DFT results

bare (110) face of tungsten, reaction Mo(C6H6)2 → C12H11Mo* + H* (by C-H scission) at a full inhibitor layer of (dimethylamino)trimethylsilane (bound by SiMe3(NMe2) → SiC5H14N* + ½ H2; 2.0 per nm²), 1.48 nm² cell, gas at 10 Pa by transition-state theory on rev-vdW-DF2//r2SCAN+rVV10 (remark: not checked against measurements; the inhibitors move aside, over an unknown barrier; with estimated vibrations) -> Arrhenius E_a of the reaction from the adsorbed state at 250 °C 1.41 eV, log10 of the rate constant from the adsorbed state in s⁻¹ at 250 °C -1.7
amorphous HfO2 with 6.7 OH per 100 Å² of surface, reaction O-H* + MoO2Cl2 → O-MoO2Cl* + HCl at a full inhibitor layer of aniline (bound by aniline + OH* → C6H6N* + H2O; 4.2 per nm²), less one molecule per cell,, 1.19 nm² cell, gas at 10 Pa by transition-state theory on rev-vdW-DF2//r2SCAN+rVV10 (remark: not checked against measurements; a higher saddle may lie on the way; one patch of a glass that a learned potential made; with estimated vibrations) -> Arrhenius E_a of the reaction from the adsorbed state at 400 °C 1.03 eV, log10 of the rate constant from the adsorbed state in s⁻¹ at 400 °C 5.5, log10 of the reactive uptake coefficient at 400 °C -6.4
amorphous Si3N4 with 4.3 NH2 and 4.3 NH per 100 Å² of surface, reaction N-H* + HfCp(NMe2)3 → N-Hf(C5H5)(NMe2)2* + HNMe2 (HfCp(NMe2)3 = (cyclopentadienyl)tris(dimethylamido)hafnium) at a full inhibitor layer of 1,2,4-triazole (bound by triazole + NH2* → C2H2N3* + NH3; 3.4 per nm²), less one molecule per cell,, 1.16 nm² cell, gas at 10 Pa by transition-state theory on r2SCAN+rVV10 (remark: not checked against measurements; a lower path may exist; an unconfirmed saddle; its edge-sharing tetrahedra may be unusually reactive; one patch of a glass that a learned potential made; the slab has a lower form; with estimated vibrations) -> Arrhenius E_a of the reaction from the adsorbed state at 250 °C 1.47 eV, log10(A / s⁻¹) for the reaction from the adsorbed state at 250 °C 9.6, log10 of the rate constant from the adsorbed state in s⁻¹ at 250 °C -4.5, log10 of the rate constant of the reverse reaction in s⁻¹ at 250 °C 10.9, log10 of the reactive uptake coefficient at 250 °C -13.6
bare TiSi2 (C54) (001), reaction Hf(NMe2)4 → Hf(NMe2)3* + NMe2* (Hf(NMe2)4 = tetrakis(dimethylamido)hafnium) at a full inhibitor layer of (dimethylamino)trimethylsilane (bound by SiMe3(NMe2) → SiC3H9* + C2H6N*; 1.3 per nm²), less one molecule per cell,, 1.57 nm² cell, gas at 10 Pa by transition-state theory on r2SCAN+rVV10 (remark: not checked against measurements; the slab has a lower form; with estimated vibrations) -> Arrhenius E_a of the reaction from the adsorbed state at 250 °C 0.29 eV, log10(A / s⁻¹) for the reaction from the adsorbed state at 250 °C 13.1, log10 of the rate constant from the adsorbed state in s⁻¹ at 250 °C 10.3, log10 of the rate constant of the reverse reaction in s⁻¹ at 250 °C 8.4, log10 of the one-way (forward) rate per site in s⁻¹ at 250 °C, with no reverse reaction 4.1
amorphous Al2O3 with 7.2 OH per 100 Å² of surface, reaction O-H* + Ru(EtCp)2 → O-Ru(EtCp)* + EtCpH (Ru(EtCp)2 = bis(ethylcyclopentadienyl)ruthenium) at a full inhibitor layer of bis(dimethylamino)dimethylsilane (bound by SiMe2(NMe2)2 + H* → SiC4H12N* + C2H7N; 1.8 per nm²), 1.11 nm² cell, gas at 10 Pa by transition-state theory on optB88-vdW//r2SCAN+rVV10 (remark: not checked against measurements; one patch of a glass that a learned potential made; the slab has a lower form; with estimated vibrations) -> Arrhenius E_a of the reaction from the adsorbed state at 250 °C 3.20 eV, log10 of the rate constant from the adsorbed state in s⁻¹ at 250 °C -19.0, log10 of the rate constant of the reverse reaction in s⁻¹ at 250 °C 9.6, log10 of the reactive uptake coefficient at 250 °C -29.2
amorphous SiO2 with 4.1 OH per 100 Å² of surface, reaction O-H* + HfCp(NMe2)3 → O-Hf(C5H5)(NMe2)2* + HNMe2 (HfCp(NMe2)3 = (cyclopentadienyl)tris(dimethylamido)hafnium) at a full inhibitor layer of 2,2,6,6-tetramethyl-3,5-heptanedione (enol) (bound by Hthd + OH* → C11H19O2* + H2O; 1.4 per nm²), less one molecule per cell,, 1.45 nm² cell, gas at 10 Pa by transition-state theory on rev-vdW-DF2//r2SCAN+rVV10 (remark: not checked against measurements; from a constrained structure, not a true saddle; one patch of a glass that a learned potential made; the slab has a lower form; with estimated vibrations) -> Arrhenius E_a of the reaction from the adsorbed state at 250 °C 0.14 eV, log10 of the rate constant from the adsorbed state in s⁻¹ at 250 °C 8.9, log10 of the rate constant of the reverse reaction in s⁻¹ at 250 °C 6.3, log10 of the reactive uptake coefficient at 250 °C -2.4
bare (110) face of molybdenum, reaction Ru(tmm)(CO)3 → C7H5O3Ru* + H* (by C-H scission; Ru(tmm)(CO)3 = tricarbonyl(trimethylenemethane)ruthenium) at a full inhibitor layer of pyridine (bound by pyridine → C5H4N* + ½ H2; 4.6 per nm²), less one molecule per cell,, 1.54 nm² cell, gas at 10 Pa by transition-state theory on r2SCAN+rVV10 (remark: not checked against measurements; the inhibitors move aside, over an unknown barrier; with estimated vibrations) -> Arrhenius E_a of the reaction from the adsorbed state at 250 °C 0.92 eV, log10(A / s⁻¹) for the reaction from the adsorbed state at 250 °C 10.6, log10 of the rate constant from the adsorbed state in s⁻¹ at 250 °C 1.8, log10 of the rate constant of the reverse reaction in s⁻¹ at 250 °C 0.9, log10 of the reactive uptake coefficient at 250 °C -11.2
amorphous TiO2 with 4.1 OH per 100 Å² of surface, reaction O-H* + Hf(NMe2)4 → O-Hf(NMe2)3* + HNMe2 (Hf(NMe2)4 = tetrakis(dimethylamido)hafnium) at a full inhibitor layer of 3-hexyne (bound by hexyne + H* → C6H11*; 2.7 per nm²), less one molecule per cell,, 1.46 nm² cell, gas at 10 Pa by transition-state theory on r2SCAN+rVV10 (remark: not checked against measurements; from a constrained structure, not a true saddle; one patch of a glass that a learned potential made; the top may be a constrained point on the way into the layer; with estimated vibrations) -> Arrhenius E_a of the reaction from the adsorbed state at 250 °C 0.36 eV, log10(A / s⁻¹) for the reaction from the adsorbed state at 250 °C 12.1, log10 of the rate constant from the adsorbed state in s⁻¹ at 250 °C 8.6, log10 of the rate constant of the reverse reaction in s⁻¹ at 250 °C -2.3, log10 of the reactive uptake coefficient at 250 °C -3.1
amorphous Ta2O5 with 4.7 OH per nm², reaction O-H* + Hf(NMe2)4 → O-Hf(NMe2)3* + HNMe2 (Hf(NMe2)4 = tetrakis(dimethylamido)hafnium) at a full inhibitor layer of (dimethylamino)trimethylsilane (bound by SiMe3(NMe2) + H* → SiC3H9* + C2H7N; 3.9 per nm²), less one molecule per cell,, 1.27 nm² cell, gas at 10 Pa by transition-state theory on optB88-vdW//r2SCAN+rVV10 (remark: not checked against measurements; an unconfirmed saddle; one patch of a glass that a learned potential made; the slab has a lower form; with estimated vibrations) -> Arrhenius E_a of the reaction from the adsorbed state at 250 °C 0.27 eV, log10 of the rate constant from the adsorbed state in s⁻¹ at 250 °C 7.2, log10 of the rate constant of the reverse reaction in s⁻¹ at 250 °C 11.3, log10 of the reactive uptake coefficient at 250 °C -4.6
bare (111) face of copper, reaction Ru(tmm)(CO)3 → Ru(CO)3* + tmm* (Ru(tmm)(CO)3 = tricarbonyl(trimethylenemethane)ruthenium) at a full inhibitor layer of hexanethiol (bound by HexSH → C6H13S* + ½ H2; 6.1 per nm²), 1.48 nm² cell, gas at 10 Pa by transition-state theory on rev-vdW-DF2//r2SCAN+rVV10 (remark: not checked against measurements; from a constrained structure, not a true saddle; the inhibitors move aside, over an unknown barrier; with estimated vibrations) -> Arrhenius E_a of the reaction from the adsorbed state at 250 °C 8.08 eV, log10 of the rate constant from the adsorbed state in s⁻¹ at 250 °C -64.6, log10 of the reactive uptake coefficient at 250 °C -81.0
pristine TiN(100), reaction MoO2Cl2 → MoO2Cl* + Cl* at a full inhibitor layer of trimethoxy(phenyl)silane (bound by SiPh(OMe)3 → SiC8H11O2* + CH3O*; 1.1 per nm²), less one molecule per cell,, 1.78 nm² cell, gas at 10 Pa by transition-state theory on r2SCAN+rVV10 (remark: not checked against measurements; with estimated vibrations) -> Arrhenius E_a of the reaction from the adsorbed state at 400 °C 0.70 eV, log10(A / s⁻¹) for the reaction from the adsorbed state at 400 °C 13.2, log10 of the rate constant from the adsorbed state in s⁻¹ at 400 °C 8.0, log10 of the rate constant of the reverse reaction in s⁻¹ at 400 °C 9.4, log10 of the one-way (forward) rate per site in s⁻¹ at 400 °C, with no reverse reaction 4.2
Si0.5Ge0.5(100), with OH on each dimer's Si and H on its Ge, on alternate sides of the row, reaction aniline → NHPh* + H* (by N-H scission, opening one of the surface's Si-Ge bonds), 1.22 nm² cell, gas at 10 Pa by transition-state theory on rev-vdW-DF2//r2SCAN+rVV10 (remark: this method missed its lab check on sticking probabilities; a higher saddle may lie on the way; one random arrangement of the alloy) -> Arrhenius E_a of the reaction from the adsorbed state at 250 °C 0.92 eV, log10 of the rate constant from the adsorbed state in s⁻¹ at 250 °C 3.2, log10 of the rate constant of the reverse reaction in s⁻¹ at 250 °C 2.7, log10 of the one-way (forward) rate per site in s⁻¹ at 250 °C, with no reverse reaction -4.1
bare Ru(0001), reaction Ru(tmm)(CO)3 → Ru(tmm)(CO)2* + CO* (Ru(tmm)(CO)3 = tricarbonyl(trimethylenemethane)ruthenium) at a full inhibitor layer of pentanenitrile (bound by BuCN → C5H8N* + ½ H2; 2.5 per nm²), 1.57 nm² cell, gas at 10 Pa by transition-state theory on rev-vdW-DF2//r2SCAN+rVV10 (remark: not checked against measurements; from a constrained structure, not a true saddle; the inhibitors move aside, over an unknown barrier; the top may be a constrained point on the way into the layer; with estimated vibrations) -> Arrhenius E_a of the reaction from the adsorbed state at 250 °C 1.13 eV, log10 of the rate constant from the adsorbed state in s⁻¹ at 250 °C 2.0, log10 of the rate constant of the reverse reaction in s⁻¹ at 250 °C 2.6, log10 of the one-way (forward) rate per site in s⁻¹ at 250 °C, with no reverse reaction -6.7
amorphous InGaZnO4 with 6.9 OH per 100 Å² of surface, reaction O-H* + Ru(EtCp)2 → O-Ru(EtCp)* + EtCpH (Ru(EtCp)2 = bis(ethylcyclopentadienyl)ruthenium), 1.16 nm² cell, gas at 10 Pa by transition-state theory on HSE06-D3(BJ)//r2SCAN+rVV10 (remark: r2SCAN+rVV10 missed its lab check on sticking probabilities; crowded by its periodic images; one patch of a glass that a learned potential made; the slab has a lower form) -> Arrhenius E_a of the reaction from the adsorbed state at 250 °C 2.05 eV, log10 of the rate constant from the adsorbed state in s⁻¹ at 250 °C -7.4
model native oxide of W: a-WO3, 4.1 OH nm⁻², reaction O-H* + Ru(EtCp)(NC4H4) → O-Ru(EtCp)* + pyrrole (Ru(EtCp)(NC4H4) = (ethylcyclopentadienyl)(pyrrolyl)ruthenium), 1.46 nm² cell, gas at 10 Pa by transition-state theory on HSE06-D3(BJ)//r2SCAN+rVV10 (remark: r2SCAN+rVV10 missed its lab check on sticking probabilities; one patch of a glass that a learned potential made) -> Arrhenius E_a of the reaction from the adsorbed state at 250 °C 0.54 eV, log10 of the rate constant from the adsorbed state in s⁻¹ at 250 °C 8.0, log10 of the rate constant of the reverse reaction in s⁻¹ at 250 °C 11.8, log10 of the reactive uptake coefficient at 250 °C 0.0
a-MoO3 with 4.1 OH/nm² (Mo native oxide model), reaction O-H* + MoO2Cl2 → O-MoO2Cl* + HCl at a full inhibitor layer of 3-hexyne (bound by hexyne + H* → C6H11*; 2.7 per nm²), 1.46 nm² cell, gas at 10 Pa by transition-state theory on HSE06-D3(BJ)//r2SCAN+rVV10 (remark: not checked against measurements; from a constrained structure, not a true saddle; one patch of a glass that a learned potential made; the products lie above the transition state; with estimated vibrations) -> Arrhenius E_a of the reaction from the adsorbed state at 400 °C 1.08 eV, log10 of the rate constant from the adsorbed state in s⁻¹ at 400 °C 5.2, log10 of the reactive uptake coefficient at 400 °C -7.9